Calculations on Mg₂MnCrO₆ (P1) with r2SCAN+U yield a volumetric mass density of 4.29 g cm⁻³ and an energy above the convex hull of competing phases of 47 meV/atom.
With r2SCAN+rVV10, we obtain for BaNiSi (P4/nmm) a cell volume per atom of 26.5 A^3/atom.
With r2SCAN+U, we obtain for K₂NiOsO₆ (Fm3̄m) a net spin moment of 0.00 μ_B/atom.
Calculations on RbRu₃O₅N (P2₁/m) with r2SCAN+rVV10 yield a formation energy from the elements of -0.98 eV/atom.
With r2SCAN+U, with Eu²⁺ and U = 5 eV, we obtain for EuO (P63/mmc) a position of the lowest unoccupied 4f level (r2SCAN+U) of 11.9 eV and a highest filled 4f level in r2SCAN+U of 1.9 eV.
Calculations on TlLuF4 (Pbcm) with HSE06 hybrid DFT yield a computed direct gap E_g^dir of 5.52 eV, a computed E_g (with SOC) of 5.38 eV, a volumetric mass density of 6.48 g cm⁻³ and an energy above the convex hull of competing phases of 24 meV/atom.
Calculations on Mo₃CoB₃ (Cmcm) with r2SCAN meta-GGA yield a computed electronic band gap of 0.00 eV.
Calculations on hollandite KMo₄O₈ (I4/m) with r2SCAN meta-GGA yield a formation energy from the elements of -2.03 eV/atom.
With r2SCAN meta-GGA, we obtain for NaCdF₃ (Im3̄) a volumetric mass density of 4.37 g cm⁻³ and a cohesive energy of 3.57 eV/atom.
Calculations on AgCuFe₂Te₄ (I4̄2m) with r2SCAN meta-GGA yield a cell volume per atom of 27.2 A^3/atom.
With r2SCAN with spin-orbit coupling in second variation, we obtain for FeMoF₆ (I4/m) a r2SCAN m_orb at the site with the largest local moment of 0.025 μB.
With r2SCAN meta-GGA, we obtain for C14 YOs₂ a net spin moment of 0.00 μ_B/atom.
Calculations on K2Co(CO3)2 (C2/m) with DFT (PBEsol) yield a formation energy from the elements of -1.50 eV/atom.
Measurements on Mn2O3 (phase not stated) find a Néel temperature of 80 K. With r2SCAN+U fit to orders, Monte Carlo, we obtain for Mn2O3 (R-3) (transition: Néel) a Néel temperature T_N from a fit to the energies of magnetic orderings of 149 K.
With r2SCAN+rVV10, we obtain for Rb₃Zr₂Cl₉ (R3̄c) a net spin moment of 0.00 μ_B/atom.
Calculations on Cs₂V₂HF₅ (P4/mmm) with r2SCAN+U yield a net spin moment of 0.00 μ_B/atom.